Calculated properties

1. BaSrSe2O6 in R-3, rhombohedral, neutral interstitial H, 30-atom supercell: r²SCAN cell spin magnetic moment 1 Bohr magnetons
2. La2Au4AgGa3 in C222, orthorhombic, In substituting for Au (site 2 of 3), site fraction 1/12: PBEsol mean density of states in a window of roughly ±0.4 eV centred on E_F 0.559 states/eV per atom
3. Ti2ZnSb3 in P-4m2, tetragonal, In substituting for Zn, site fraction 1/4: HSE06 mean density of states in a window of roughly ±0.4 eV centred on E_F 0.464 states/eV per atom
4. MoAl5 in P6322, hexagonal, Ti substituting for Al (site 3 of 3), site fraction 1/30: GAM mean density of states in a window of roughly ±0.4 eV centred on E_F 0.255 states/eV per atom
5. WTiSi2C4 in P3m1, (11-20) surface, 6.3 Å film: HSE06 (remark: doubtful: it includes the strain energy of another functional's geometry) γ_surf 2.16 J/m^2
6. LaAg2Al2 in I4/mmm, tetragonal, (1 0 0)-oriented surface, d_slab = 4.5 Å: SOGGA (remark: doubtful: it includes the strain energy of another functional's geometry) γ_surf 1.29 J/m^2
7. Sr2Ir4ZnSn3 in P-4m2, tetragonal, neutral Ir vacancy (site 2 of 3), 30-atom supercell: BEEF-vdW mean density of states in a window of roughly ±0.4 eV centred on E_F 0.479 states/eV per atom
8. ScSbO4 in P21/c, (001) surface, 13.2 Å film: HISS EA 3.84 eV
9. SrAu2Al2 in I4/mmm, (100) surface, 6.5 Å film: HSE06 computed E_g 0.00 eV
10. TlIn3Sc4O8 in Pm, monoclinic: HSE06 alloy formation enthalpy from the Ima2 parent compounds TlScO2 and InScO2 -0.949 meV per atom
11. Pt4SSe5Te2 in P1, triclinic, neutral Se self-interstitial, 24-atom supercell: rVV10 mean density of states in a window of roughly ±0.4 eV centred on E_F 0.335 states/eV per atom
12. In3AlP3Sb in Pm, Bi substituting for Sb, 1 in 4: LDA computed largest eigenvalue gap in the neighborhood of the Fermi level 0.207 eV, computed electronic gap between occupied and empty levels 0.207 eV